crystal & system & functional & remark & result \\
\hline
hcp Ru(0001) / 4 atomic planes of fcc Ir(111) / hcp Ru(0001) junction & bottom-up layer order, up to 0.4% applied strain, close-packed rows parallel & RPBE & the same calculation in r2SCAN missed its lab check; an idealized interface & work of adhesion (between the Ir and the upper Ru) 4.61 J/m² \\
the hcp Ru(0001) / bcc Mo(110) junction & the lowest in energy of 3 small samples, listed from the bottom up, matched at 15:14 surface cells, strained by up to 1.4%, each crystal's close-packed rows turned from the last one's by 11°, with about 50% of the atoms exchanged at random between the two interfacial planes & RPBE & the same calculation in r2SCAN missed its lab check; the mixing is imposed, and needn't be stable & work of adhesion (between the lower Ru and the upper Mo, including the energy of unmixing) 4.17 J/m² \\
N-terminated rock-salt TiN(111) barrier layer of 7 atomic planes between fcc Al(111) leads & bottom layer first, strain ≤ 3.7%, close-packed directions parallel, both leads aligned & RPBE & the same calculation in r2SCAN missed its lab check; an idealized interface & work of adhesion (between the TiN and the upper Al) 3.75 J/m² \\
the fcc Cu(111) / B20 PdAl(001) junction & listed from the bottom up, matched at 17:4 surface cells, strained by up to 1.7%, each crystal's close-packed rows turned from the last one's by 5° & GGA-PBEsol & the same calculation in r2SCAN missed its lab check; an idealized interface & work of adhesion (between the lower Cu and the upper PdAl) 2.47 J/m² \\